* Ti₃Pt₂NiGe₃ [I-4m2, tetragonal], +1.2% isotropic strain within the (001) plane: r²SCAN out-of-plane strain normal to (001) -1.272 %